Calculated properties

We ran r²SCAN ΔSCF on HSE06 geometries on a Si atom (bonded to 3 C at 1.99 to 2.00 Å; 0.0 Å from the defect's centre; at the interface) at a Si dangling bond (backed by three C) (charge -1; at the interface) in a stack of 4H-SiC(1-100)/SiO₂ interface structure (remark: atoms' shifts narrowly missed their lab check; one small model of the interface; the frozen core made Si's shifts 12% too large in test molecules) and found that its Si 2p binding energy shift with respect to the average in the interior of defect-free 4H-SiC is -2.19 eV. When a Si atom (bonded to 4 O at 1.59 to 1.64 Å; 2.2 Å from the defect's centre; 1.5 Å into the amorphous SiO2 from the interface) at an O vacancy (charge +2; 0.6 Å into the amorphous SiO2 from the interface) in a stack of Hf₀.₅Zr₀.₅O₂ (orthorhombic, (100) orientation) on SiO₂ (amorphous) is calculated with PBEsol ΔSCF on HSE06 geometries (remark: atoms' shifts narrowly missed their lab check; one small model of the interface; the alloy is an ordered stand-in; includes a wider rearrangement of the stack; atoms move off their sites; the frozen core made Si's shifts 12% too large in test molecules), the Si 2p CLS vs. the same atom with the defect absent is 0.41 eV, the initial-state Si 2p binding energy shift relative to the same atom in the defect-free structure is 0.38 eV and the final-state (screening) contribution to the Si 2p binding energy shift relative to the same atom in the defect-free structure is 0.03 eV.